Calculated properties

Ga₆Al₂NP₇ [Pm], neutral P vacancy defect (Vac_P) (site 5 of 7), 32-atom host supercell / HSE06 / calculated ε(lowest unoccupied) − ε(highest occupied): 0.000 eV
Pb₃CdS₂Te₂ [Pm], substitutional Ga on the Cd site (Ga_Cd), 1 out of 4 / HSE06 / calculated ε(lowest unoccupied) − ε(highest occupied): 0.000 eV